1. Bi2Sb2SeTe2S3, ultrathin sheet: PET-OMAD-S (machine-learned potential) (remark: doubtful: the cell and its end members may not have kept one structure) enthalpy of mixing from the two-dimensional end members Bi2Sb2SeTe5 and Bi2Sb2SeS5 of the same structure type -3.784 meV/atom